Calculated properties

1. beta-Ga2O3 (C2/m), In–Be complex (In_Ga–Be_Ga), charge +1, spin 1, on the Ga site with 4 O at a mean 1.84 Å and the Ga site with 6 O at a mean 2.00 Å, about C1 symmetry, nucleus: Ga with 6 O at 1.91 to 2.11 Å, 4.19 Å from the atom with the most spin: r²SCAN on HSE06 geometries (remark: the isotropic part lacks core polarization; in a test radical the isotropic part was over 25% off the all-electron value) Fermi contact term for ⁶⁹Ga -16.9 MHz, anisotropic part (A∥ − a_iso)/2 of the ⁶⁹Ga hyperfine interaction -0.29 MHz
2. wurtzite GaN (P63mc), Li on Ga's site next to Sn on Ga's site, charge 0, spin 1/2, about C1 symmetry, nucleus: Ga with 4 N at 1.92 to 1.95 Å, 1.95 Å from the atom with the most spin: PBEsol on HSE06 geometries (remark: the isotropic part lacks core polarization) Fermi contact term for ⁶⁹Ga -68.8 MHz, anisotropic part (A∥ − a_iso)/2 of the ⁶⁹Ga hyperfine interaction 2.49 MHz